Calculated properties

Crystal	Space group	Theory	Result
MoO₃	P2/c, monoclinic	DFT-r2SCAN	net magnetic moment μ 0.00 μ_B/atom
Rb₂PbW₃O₁₂	R32, rhombohedral	DFT-HSE06	calculated bandgap energy 3.94 eV